First-principles data

[LAK on r²SCAN geometries] amorphous Ga2O3, Ga atom (neighbours O at 1.83, 1.88, 1.89 and 1.89 Å; H at 2.19 Å; nearest metal Ga at 2.82 Å; 2.07 Å from the defect) at an O vacancy holding one H (charge 0; as H on metal; the missing O was bonded to 3 Ga; nearest metals Ga at 1.9 Å, Ga at 2.1 Å, Ga at 2.1 Å, Ga at 3.1 Å and Ga at 3.6 Å) (remark: not checked against measurements; a learned potential made the glass; the isotropic part lacks core polarization; this form is never the stable one in HSE06): ⁶⁹Ga Fermi-contact hyperfine constant = 266 MHz, ⁶⁹Ga hyperfine tensor eigenvalue closest to zero = 260 MHz, intermediate-magnitude principal component of the gallium-69 hyperfine interaction = 260 MHz, ⁶⁹Ga hyperfine coupling Azz (largest-magnitude principal value) = 277 MHz